First-principles data

Zr-site Au in amorphous Zr$_{41}$Si$_{11}$N$_{48}$ (average over sites) was studied in RPBE on r²SCAN geometries (remark: not checked against measurements; a learned potential made the glass; some hops don't start from their lowest state; sites were chosen for an easy hop of the host's atom), where its migration barrier into a neighboring Zr vacancy equals 0.31 eV.